Simulation summary

- K₂Pb₂S₃ (I2₁3): DFT-r2SCAN energy of formation -0.96 eV/atom
- LiMgTiOsO6 (R3): DFT-r2SCAN largest atomic moment 1.26 μB, magnetisation 0.00 T, lead of parallel spins over the best other order -66.6 meV per magnetic atom